DFT results

InGa3PSb3 (R3m) by PET-OMat-S (machine-learned potential) -> bulk modulus 47 GPa